compound & symmetry & system & theory & theoretical widest gap near the Fermi level [eV] & theoretical gap between filled and empty levels [eV] \\
\hline
Pb$_{3}$SnSSe$_{3}$ & Pmm2, orthorhombic & Cl replacing Se (site 2 of 3), 1 in 12 & HSE06 hybrid DFT & 0.217 & 0.000 \\
NaBaAgSnSe4 & I-4 & - & HSE06 hybrid DFT & 1.673 & 1.673 \\